transition-state theory on rev-vdW-DF2//r2SCAN+rVV10 run on amorphous HfO2 with 6.7 OH/nm², reaction OctSH → C8H17S* + H* (by S-H scission; OctSH = 1-octanethiol), cell footprint 2.39 nm², gas pressure set to 10 Pa (remark: this method missed its lab check on sticking probabilities; one patch of a glass that a learned potential made; the product can fall back, so it assumes a further step that takes 1 s; the product is barely a minimum; with estimated vibrations) finished: log10 of the net rate per site in s⁻¹ at 150 °C, ignoring competing reactions = -5.9, log10 of the net rate per site in s⁻¹ at 250 °C, ignoring competing reactions = -7.9, log10 of the net rate per site in s⁻¹ at 350 °C, ignoring competing reactions = -9.2, log10 of the net rate per site in s⁻¹ at 450 °C, ignoring competing reactions = -10.2
transition-state theory on optB88-vdW//r2SCAN+rVV10 run on OCH3-functionalized α-cristobalite SiO2(101) (4.9 groups nm⁻²), reaction Ru(tmm)(CO)3 → Ru(tmm)(CO)2* + CO (Ru(tmm)(CO)3 = tricarbonyl(trimethylenemethane)ruthenium), cell footprint 1.63 nm², gas pressure set to 10 Pa (remark: r2SCAN+rVV10 missed its lab check on sticking probabilities) finished: log10 of the net rate per site in s⁻¹ at 150 °C, ignoring competing reactions = -13.9, log10 of the net rate per site in s⁻¹ at 250 °C, ignoring competing reactions = -11.3, log10 of the net rate per site in s⁻¹ at 350 °C, ignoring competing reactions = -9.4, log10 of the net rate per site in s⁻¹ at 450 °C, ignoring competing reactions = -8.1
transition-state theory on optB88-vdW//r2SCAN+rVV10 run on clean (110) surface of tungsten, reaction MoCp2H2 → C10H11Mo* + H* (by C-H scission; MoCp2H2 = bis(cyclopentadienyl)dihydridomolybdenum) at a full inhibitor layer of acetylacetone (enol) (bound by Hacac → C5H7O2* + ½ H2; 2.7 per nm²), cell footprint 1.48 nm², gas pressure set to 10 Pa (remark: not checked against measurements; assumes that the H is carried off; the inhibitors move aside, over an unknown barrier; with estimated vibrations) finished: log10 of the net rate per site in s⁻¹ at 150 °C, ignoring competing reactions = -24.9, log10 of the net rate per site in s⁻¹ at 250 °C, ignoring competing reactions = -20.3, log10 of the net rate per site in s⁻¹ at 350 °C, ignoring competing reactions = -17.2
transition-state theory on rev-vdW-DF2//r2SCAN+rVV10 run on a-Si3N4 surface bearing 4.3 NH2 groups and 4.3 NH groups per nm², reaction N-H* + Hf(NMe2)4 → N-Hf(NMe2)3* + HNMe2 (Hf(NMe2)4 = tetrakis(dimethylamido)hafnium) at a full inhibitor layer of octylphosphonic acid (bound by OctPO3H2 + NH2* → PC8H18O3* + NH3; 4.3 per nm²), cell footprint 1.16 nm², gas pressure set to 10 Pa (remark: not checked against measurements; from a constrained structure, not a true saddle; its edge-sharing tetrahedra may be unusually reactive; one patch of a glass that a learned potential made; other bonds change too; the final products' energy is unknown; the slab has a lower form; with estimated vibrations) finished: log10 of the net rate per site in s⁻¹ at 150 °C, ignoring competing reactions = -152.2, log10 of the net rate per site in s⁻¹ at 250 °C, ignoring competing reactions = -124.4, log10 of the net rate per site in s⁻¹ at 350 °C, ignoring competing reactions = -105.5
transition-state theory on optB88-vdW//r2SCAN+rVV10 run on clean (0001) surface of ruthenium, reaction Ru(acac)3 → Ru(acac)2* + acac* (Ru(acac)3 = tris(acetylacetonato)ruthenium) at a full inhibitor layer of bis(dimethylamino)dimethylsilane (bound by SiMe2(NMe2)2 → SiC6H17N2* + ½ H2; 1.9 per nm²), cell footprint 1.57 nm², gas pressure set to 10 Pa (remark: not checked against measurements; a structure isn't fully relaxed; a surface atom is drawn up, over an unknown barrier; from a constrained structure, not a true saddle; the final products' energy is unknown; with estimated vibrations) finished: log10 of the net rate per site in s⁻¹ at 150 °C, ignoring competing reactions = -54.8, log10 of the net rate per site in s⁻¹ at 250 °C, ignoring competing reactions = -45.4, log10 of the net rate per site in s⁻¹ at 350 °C, ignoring competing reactions = -39.2
transition-state theory on optB88-vdW//r2SCAN+rVV10 run on clean (111) surface of copper, reaction Ru(tmm)(CO)3 → C7H5O3Ru* + H* (by C-H scission; Ru(tmm)(CO)3 = tricarbonyl(trimethylenemethane)ruthenium), cell footprint 0.88 nm², gas pressure set to 10 Pa (remark: r2SCAN+rVV10 missed its lab check on sticking probabilities; a lower, reacted state exists; assumes that the H is carried off) finished: log10 of the net rate per site in s⁻¹ at 150 °C, ignoring competing reactions = -6.5, log10 of the net rate per site in s⁻¹ at 250 °C, ignoring competing reactions = -5.4, log10 of the net rate per site in s⁻¹ at 350 °C, ignoring competing reactions = -4.6, log10 of the net rate per site in s⁻¹ at 450 °C, ignoring competing reactions = -4.0
transition-state theory on r2SCAN+rVV10 run on TiN(100) (clean surface), reaction [C4H9S]* + Si2Cl6 → Cl* + [C4H9S]Si(SiCl3)Cl2 at a full inhibitor layer of butanethiol (bound by BuSH → C4H9S* + ½ H2; 5.6 per nm²), less one molecule per cell,, cell footprint 1.78 nm², gas pressure set to 10 Pa (remark: not checked against measurements; other bonds change too; the reference layer relaxed to a lower form; with estimated vibrations) finished: log10 of the net rate per site in s⁻¹ at 250 °C, ignoring competing reactions = -18.7, log10 of the net rate per site in s⁻¹ at 400 °C, ignoring competing reactions = -14.8, log10 of the net rate per site in s⁻¹ at 550 °C, ignoring competing reactions = -12.3
transition-state theory on HSE06-D3(BJ)//r2SCAN+rVV10 run on amorphous MoO3 with 4.1 OH/nm² (model of the native oxide on Mo), reaction O-H* + MoCl5 → O-MoCl4* + HCl at a full inhibitor layer of (dimethylamino)trimethylsilane (bound by SiMe3(NMe2) + H* → SiC3H9* + C2H7N; 2.7 per nm²), cell footprint 1.46 nm², gas pressure set to 10 Pa (remark: not checked against measurements; a product has no bond to the surface, and might desorb; a surface atom is drawn up, over an unknown barrier; an electron may have moved between the precursor and the surface; from a constrained structure, not a true saddle; its electronic state is in doubt; may be too low, as electrons probably enter the slab's coarsely sampled conduction band; one patch of a glass that a learned potential made; the true top may be higher; with estimated vibrations) finished: log10 of the net rate per site in s⁻¹ at 250 °C, ignoring competing reactions = 2.7, log10 of the net rate per site in s⁻¹ at 400 °C, ignoring competing reactions = 2.0, log10 of the net rate per site in s⁻¹ at 550 °C, ignoring competing reactions = 1.6